r2SCAN gives Ca$_{2}$CeZrAs$_{4}$ (space group P2/m, No. 10) an EFG tensor eigenvalue V$_{zz}$ for Zr of -1.90 ×10²¹ V/m², an electric field gradient asymmetry η at the zirconium nucleus of 0.39, a modulus of the zirconium nuclear quadrupole coupling e²Qq/h of 8.07 MHz and a max. NQR freq. (Zr) of 2.35 MHz.
r2SCAN predicts that Nb8Ge (space group Fmmm) has an EFG tensor eigenvalue V$_{zz}$ for Ge of -1.93 ×10²¹ V/m², an electric field gradient asymmetry η at the germanium nucleus of 0.58, a modulus of the germanium nuclear quadrupole coupling e²Qq/h of 9.17 MHz and a max. NQR freq. (Ge) of 1.49 MHz.
r2SCAN+rVV10 predicts that Pb$_{3}$Bi$_{2}$Po$_{2}$S$_{4}$ (space group R$\bar{3}$m, No. 166) has an EFG tensor eigenvalue V$_{zz}$ for Bi of 0.31 ×10²¹ V/m², an electric field gradient asymmetry η at the bismuth nucleus of 0.00, a modulus of the bismuth nuclear quadrupole coupling e²Qq/h of 3.17 MHz, a max. NQR freq. (Bi) of 0.529 MHz, an EFG tensor eigenvalue V$_{zz}$ for Po of 14.0 ×10²¹ V/m² and an electric field gradient asymmetry η at the polonium nucleus of 0.00.
r2SCAN gives BaScOsO$_{6}$ (space group P312, No. 149) an EFG tensor eigenvalue V$_{zz}$ for Ba of -5.53 ×10²¹ V/m², an electric field gradient asymmetry η at the barium nucleus of 0.00, a modulus of the barium nuclear quadrupole coupling e²Qq/h of 31.6 MHz, a max. NQR freq. (Ba) of 15.8 MHz, an EFG tensor eigenvalue V$_{zz}$ for Sc of 1.10 ×10²¹ V/m² and an electric field gradient asymmetry η at the scandium nucleus of 0.00.
r2SCAN gives LiSr$_{2}$SiO$_{4}$F (space group P2$_{1}$/m, No. 11) an EFG tensor eigenvalue V$_{zz}$ for F of -1.75 ×10²¹ V/m² and an electric field gradient asymmetry η at the fluorine nucleus of 0.50.
r2SCAN+rVV10 gives Li$_{2}$BeBr$_{4}$ (space group I$\bar{4}$2m, No. 121) an EFG tensor eigenvalue V$_{zz}$ for Li of 0.008 ×10²¹ V/m², an electric field gradient asymmetry η at the lithium nucleus of 0.00, a modulus of the lithium nuclear quadrupole coupling e²Qq/h of 0.0074 MHz, a max. NQR freq. (Li) of 0.0037 MHz, an EFG tensor eigenvalue V$_{zz}$ for Be of 0.024 ×10²¹ V/m² and an electric field gradient asymmetry η at the beryllium nucleus of 0.00.
r2SCAN predicts that La$_{2}$Pd$_{3}$Zn$_{5}$ (space group Ibam, No. 72) has an EFG tensor eigenvalue V$_{zz}$ for La of 3.60 ×10²¹ V/m², an electric field gradient asymmetry η at the lanthanum nucleus of 0.55, a modulus of the lanthanum nuclear quadrupole coupling e²Qq/h of 17.9 MHz and a max. NQR freq. (La) of 3.72 MHz.
r2SCAN predicts that Rh$_{2}$SbTe (space group P$\bar{6}$m2, No. 187) has an EFG tensor eigenvalue V$_{zz}$ for Rh of -1.84 ×10²¹ V/m², an electric field gradient asymmetry η at the rhodium nucleus of 0.00, an EFG tensor eigenvalue V$_{zz}$ for Sb of 11.0 ×10²¹ V/m², an electric field gradient asymmetry η at the antimony nucleus of 0.00, a modulus of the antimony nuclear quadrupole coupling e²Qq/h of 145 MHz and a max. NQR freq. (Sb) of 43.4 MHz.